DFT results

compound  symmetry  system  method  remark  result
L21 LuCu2In  -  monocrystalline with (111) top facet, current flow in the plane of that facet and normal to [10-1], zero surface specularity  r2SCAN + a Boltzmann size-effect model  not checked against measurements; its bulk resistivity comes from a calculation that missed its lab check  thin-film resistivity at 295 K (5 nm thick) 32.0 μΩ cm; thin-film resistivity at 295 K (10 nm thick) 22.8 μΩ cm; thin-film resistivity at 295 K (20 nm thick) 18.1 μΩ cm
ZnO  -  Mg(Zn)-V(Zn) pair, charge -1, spin 1/2, about Cs symmetry, nucleus: Mg with 4 O at 1.88 to 1.98 Å, part of the defect, 3.36 Å from the atom with the most spin  HSE06  the isotropic part lacks core polarization  isotropic ²⁵Mg hyperfine coupling a 0.08 MHz; axial ²⁵Mg hyperfine coupling b (A∥ = a + 2b) -0.10 MHz
an isolated pair of neutral Cu and Ga atoms  -  lowest electronic state found, head-on collision, by centre-of-mass energy  scalar-relativistic PBE0  not checked against measurements  distance of closest approach (at 1 eV) 1.740 Å; distance of closest approach (at 3 eV) 1.639 Å; distance of closest approach (at 10 eV) 1.454 Å; distance of closest approach (at 30 eV) 1.237 Å; distance of closest approach (at 100 eV) 0.996 Å; distance of closest approach (at 300 eV) 0.778 Å
β-Si3N4(0001) with mixed OH/NH termination (6.0 and 6.0 groups per nm², respectively)  -  reaction N-H* + Mo(NMe2)4 → N-Mo(NMe2)3* + HNMe2 (Mo(NMe2)4 = tetrakis(dimethylamido)molybdenum), A = 1.50 nm² per cell  HSE06-D3(BJ)//r2SCAN+rVV10  r2SCAN+rVV10 missed its lab check on barriers; a higher saddle may lie on the way; an unconfirmed saddle; its electronic state is in doubt; the slab has a lower form  activation barrier (from the adsorbed state) 1.27 eV; transition-state energy (relative to the separated reactants) 0.32 eV
Si2H6* dissociation to SiH3SiH2* + H* on Si/Rh(111) with 9.9 Si atoms/nm²  -  in-plane cell area 1.01 nm²  RPBE//rev-vdW-DF2  not checked against measurements  reaction energy (each species adsorbed separately) -1.00 eV
the reaction MoI* + H* → Mo* + HI* on Mo(110)  -  -  optB88-vdW//rev-vdW-DF2  this method puts whole depositions too far uphill  reaction energy (each species adsorbed separately) 2.32 eV
ZrCo3B2  P6/mmm  relaxed using the r2SCAN functional  r²SCAN  the lattice has imaginary phonons at 295 K in one or more functionals  mean Fermi velocity 4.58 ×10⁵ m/s
gaseous PtOF  -  name: fluorooxoplatinum  ωB97M-V//ωB97X-D3(BJ)  a ground state's spin is unsure  change in the anion's energy on relaxing from the neutral's geometry -0.02 eV
w-AlN:Gd with Gd at 8.33% of cation sites  -  σ = 0, single SQS configuration, Al44Gd4N48  PBEsol  the same calculation in r2SCAN+rVV10 missed its lab check  optical permittivity perpendicular to c 4.92; optical permittivity along c 5.11
O vacancy near the o-Hf0.5Zr0.5O2(100)/a-SiO2 interface  -  2-coordinated site (all Si) in amorphous SiO2, 2.1 Å away from interface 2  TASK  one site in one model; shallow levels aren't counted  stable charge with the Fermi level at the VBM of orthorhombic Hf0.5Zr0.5O2 2 e; stable charge with the Fermi level at the CBM of orthorhombic Hf0.5Zr0.5O2 0.00 e
a-SiO2 (4.1 OH/nm²)  -  C atom (in a molecule with no bond to the surface; bonded to 3 H and C; one of 4 alike) of intact adsorbed Si(OEt)4, θ = 0.69 nm⁻²  PBEsol ΔSCF on r2SCAN+rVV10 geometries  its lab check passed, but had no case like this; one small patch, and a learned potential made the glass; the surface is metastable, as it has a lower form  core-level C 1s binding energy (from the vacuum level of the adsorbate-free surface, calibrated to one measured line) 290.40 eV
rutile TiO2  P42/mnm  H(O) defect  DD-RSH-CAM  -  distance from the H atom to its nearest neighbour, Ti (charge +1) 2.08 Å; displacement of the H atom from the lattice site (charge +1) 0.01 Å; distance from the H atom to its nearest neighbour, Ti (charge 0) 2.01 Å; displacement of the H atom from the lattice site (charge 0) 0.08 Å
pseudomorphic Ti on monolayer WSe2  -  -  rev-vdW-DF2  the same calculation in r2SCAN+rVV10 missed its lab check on wetting  energy per atom to add monolayer 1 from the unstrained bulk metal (negative if it wets) 1.60 eV; energy per atom to add monolayer 2 from the unstrained bulk metal -0.06 eV; energy per atom to add monolayer 3 from the unstrained bulk metal 0.33 eV; change in surface energy from the first monolayer, against the bulk metal 2.72 J/m²; binding energy per atom of the first monolayer against free atoms (positive if bound) 3.78 eV
the reaction SiF2I2* → SiF2I* + I* on Ru/Si-terminated CsCl-type RuSi(110)  -  -  harmonic transition-state theory on optB88-vdW//rev-vdW-DF2  the same calculation in rev-vdW-DF2 missed its lab check on barriers; an adsorbed state has a lower form, perhaps behind a barrier; it probably has a faster way to split  log10 of the forward rate constant in s⁻¹ (200 °C) 11.8; log10 of the forward rate constant in s⁻¹ (300 °C) 12.1; log10 of the forward rate constant in s⁻¹ (400 °C) 12.3
pristine (0001) facet of Ru  -  ordered monolayer of the sulfonic acid C4H10O3S (R-SO3H → RSO3* + ½ H2, R = butyl)  optB88-vdW on rev-vdW-DF2 geometries  not checked against measurements; a small difference, which magnifies errors  reaction energy per added molecule (on going from 3.17 to 3.97 per nm², negative if favourable) -2.2 eV; reaction energy per added molecule (on going from 3.97 to 4.54 per nm², negative if favourable) -2.6 eV
ZnInGaO4  R3m  Sc on Ga's site, ordered model, neutral, 1e20 defects/cm³  r2SCAN + T-matrix and Boltzmann transport  this method missed its lab check; the real, disordered material conducts heat much less well  mean phonon-defect scattering rate from the force-constant change alone (0.5 THz) 0.0013 ns⁻¹; mean phonon-defect scattering rate from the force-constant change alone (1 THz) 0.022 ns⁻¹; mean phonon-defect scattering rate from the force-constant change alone (1.5 THz) 0.12 ns⁻¹; mean phonon-defect scattering rate from the force-constant change alone (2 THz) 0.56 ns⁻¹; mean phonon-defect scattering rate from the force-constant change alone (3 THz) 11 ns⁻¹; mean phonon-defect scattering rate from the force-constant change alone (4 THz) 11 ns⁻¹
fluorinated rutile SnO2(110), with 4.7 terminal F and 4.7 bridging F per nm²  -  etch step *SnF + *O + HF(g) + HF(g) → *SnF-F + *O-H + HF(g) (HF splitting its H-F bond over SnF and O, with a second HF as the proton's relay), simulation cell of 1.29 nm²  HSE06-D3(BJ)//r2SCAN+rVV10  sensitive to the slab's thickness  computed gap of the thin slab with its surface states (before the step) 3.25 eV; highest occupied level of the slab (before the step, relative to vacuum) -10.97 eV; lowest unoccupied level of the slab (before the step, relative to vacuum) -7.72 eV
thermal ALD of NiAl on Al/Ni-terminated NiAl(110) from Ni(EtCp)2, then Al(CH3)2Cl, then H2  -  doses: 10 Pa for 2 s then 100 Pa for 10 s then 100 Pa for 10 s, with 5 s purges  a mean-field microkinetic model on RPBE//rev-vdW-DF2 (worse than guessing on published processes)  this model missed its lab check; growth from the precursor alone may be false; the model has no sink for the precursor's carbon, so any that stays limits growth; no growth of NiAl, with solid C favoured; that may be false, as this functional puts deposition too far uphill  net Al growth per cycle (300 °C) 0.00 atoms/nm²; net Ni growth per cycle (300 °C) 0.00 atoms/nm²; net Al growth per cycle (400 °C) 0.00 atoms/nm²; net Ni growth per cycle (400 °C) 0.00 atoms/nm²
hydroxylated monoclinic ZrO2(-111), with 4.5 bridging OH per nm²  -  reaction O-H* + MoO2Br2 → O-MoO2Br* + HBr, 1.33 nm² cell, gas at 10 Pa  transition-state theory on rev-vdW-DF2//r2SCAN+rVV10  this method missed its lab check on sticking probabilities; includes a rearrangement of the surface; the adsorbed molecule has a nearly broken bond; with estimated vibrations  log10 of the net rate per site in s⁻¹, ignoring competing reactions (150 °C) 4.2; log10 of the net rate per site in s⁻¹, ignoring competing reactions (250 °C) 4.1; log10 of the net rate per site in s⁻¹, ignoring competing reactions (350 °C) 4.1; log10 of the net rate per site in s⁻¹, ignoring competing reactions (450 °C) 4.1
amorphous 1:1:4 indium-gallium-zinc oxide  -  Ga atom (bonded to 4 O; 2.97 Å from the defect) at interstitial H (charge -1; as a hydroxyl; nearest metals Ga at 2.4 Å, Zn at 2.5 Å, Zn at 2.6 Å, Ga at 2.8 Å and Ga at 3.0 Å)  r²SCAN  such values missed their lab check; a learned potential made the glass; it may ionize in a larger cell; metals trap two of the electrons, and in HSE06 such forms are almost never as stable as charge +1  quadrupole coupling C_Q of ⁷¹Ga -8.8 MHz; field-gradient asymmetry η 0.60
aqueous conversion of [SbCl4(H2O)]⁻ (square pyramidal, singlet) to [SbCl4]⁻ (seesaw, singlet)  -  reaction balanced with liquid water  ωB97M-V/SMD//B3LYP-D4 with 12 explicit outer waters and a learned potential's vibrations  not checked against measurements; unsure by about 10 kJ/mol  standard Gibbs energy change at 25 °C 8.0 kJ/mol
a-Ga2O3  -  O atom (bonded to 3 Ga; 3.85 Å from the defect) at interstitial H (charge +1; as a hydroxyl; nearest metals Ga at 2.4 Å, Ga at 2.5 Å, Ga at 2.6 Å, Ga at 2.6 Å and Ga at 2.7 Å)  HSE06 on r2SCAN geometries  such values missed their lab check; a learned potential made the glass  quadrupole coupling C_Q of ¹⁷O 4.86 MHz
pseudomorphically strained Ta thin film on an adsorbate-free cubic TaN(100) substrate  -  -  PBEsol  the same calculation in r2SCAN+rVV10 missed its lab check on wetting; depends on the slab's thickness, as the crystal is unstable; a soft, vacancy-free slab, unlike the real crystal; the slab's layers can slide, which moves energies by 0.2 eV  energy per atom to add monolayer 1 from the unstrained bulk metal (negative if it wets) 0.68 eV; energy per atom to add monolayer 2 from the unstrained bulk metal -0.10 eV; change in surface energy from the first monolayer, against the bulk metal 1.14 J/m²; binding energy per atom of the first monolayer against free atoms (positive if bound) 8.25 eV
a 6-atom W cluster on Ag(111)  -  -  r2SCAN+rVV10  this method missed its lab check; reactions weren't searched for, so a lower one may exist  energy of a form that breaks surface bonds, relative to the lowest intact form -1.74 eV